## amorphous Ga-Zn-O with Ga:Zn = 5:1, O atom (bonded to 2 Ga and 1 Zn at 1.81 to 1.99 Å), pristine structure from quench run 6
LAK on r2SCAN geometries results
remark: such values missed their lab check; a learned potential made the glass; the sign means little, as η is near 1
nuclear quadrupole coupling constant C_Q of ¹⁷O: -4.49 MHz